First-principles data

| Crystal | Symmetry | System | Functional | Remark | Result |
|---|---|---|---|---|---|
| Ac₂CaO₄ | I4/mmm, no. 139 | - | N12 | doubtful | reciprocal of the direction-averaged inverse hole effective mass 0.973 m_0 |
| MnTi₃ | Immm, no. 71 | - | PBEsol | - | compression modulus 145 GPa |
| Cd₄HgS₂Te₃ | R3m, no. 160 | - | HISS | - | theoretical minimum vertical band gap 0.743 eV |
| Ba2AuN | R3m | - | DD-PBE0 | - | theoretical E_gap 1.3 eV |
| HfNbTi2N4 | I4/mmm | - | HSE06 | doubtful: it includes the strain energy of another functional's geometry | ΔHf -1.6 eV atom⁻¹ |
| ordered Mn₂Ga₀.₅Al₀.₅ | Cmmm, no. 65 | biaxially strained by -3.6% in the (001) plane, cell otherwise fixed | vdW-DF-C09 | - | theoretical E_gap 0.0 eV |
| HfS₂ | Pbcn, no. 60 | - | PBEsol | - | ΔHf -1.5 eV atom⁻¹ |
| RbGeSbBr₆ | P312, no. 149 | uniaxially strained by -1% along [0001] | HSE06 | - | theoretical E_gap 3.4 eV |
| HfZnN₂ | I4̄2d, no. 122 | under biaxial strain of +0.8% in the (001) plane | r2SCAN+D3(BJ) | without LO-TO splitting | highest Γ-point phonon frequency 754 1/cm |
| AlGaIn₃P₅ | Cm, no. 8 | at 4 gigapascals | vdW-DF3-opt2 | - | theoretical E_gap 1.3 eV |
| CuMoHf₂ | Fm3̄m, no. 225 | - | r2SCAN | - | D(E) averaged from about 0.2 eV below to about 0.2 eV above EF 0.663 states/eV per atom; ⟨vF⟩ 4.321 10⁵ m/s; Voigt–Reuss–Hill shear modulus 64.01 GPa; E_Hill 169.1 GPa; elastic constant C11 228.3 GPa; elastic constant C12 121.8 GPa |
| PrSeF | P4/nmm, no. 129 | - | r2SCAN | - | average volume per atom 20 A^3/atom |
| ScYRb₂Se₄ | P2/m, no. 10 | uniaxially strained by +1.2% along [001] | PBEsol | - | lowest q = 0 optical phonon frequency ν_opt (minus sign if imaginary) 58.95 1/cm; mean clamped-ion dielectric constant 6.150; n_avg (long-wavelength limit, mean over directions) 2.480 |
| Pt₂Sn₂S₆TeSe | Cm, no. 8 | - | r2SCAN+D3(BJ) | - | average distance from Se to its 3 nearest neighbors 2.556 angstrom; average distance from Te to its 3 nearest neighbors 2.701 angstrom |
| Sn3AsO4F3 | R3 | on the lattice of Sn3PO4F3 | PBEsol | without LO-TO splitting | highest Γ-point phonon frequency 812 1/cm |
| Ba2Cd3Ag | R-3m | on the lattice of Ba2Mg3Ag | r2SCAN | - | ρ0λ along c 18.57 10⁻¹⁶ Ω m² |